Computed values

LAK on r2SCAN geometries predicts that an O atom (bonded to 2 In, 1 Ga and 1 Zn at 1.98 to 2.20 Å) in a-InGaZnO4 model prepared by cooling at 3 K/ps (defect-free, quenched sample 1) (remark: such values missed their lab check; a learned potential made the glass) has an oxygen-17 quadrupolar coupling C_Q of 3.86 MHz.